Simulation summary

Calculations on Bi3GaO6 (R3) with r²SCAN+rVV10 yield a calculated bandgap of 2.34 eV.
Calculations on AsBaHMg (P4/nmm) with r2SCAN yield a volumetric mass density of 4.25 g cm⁻³, a ΔE vs. competing phases of -31 meV atom⁻¹ and an atomisation energy per atom of 3.23 eV per atom.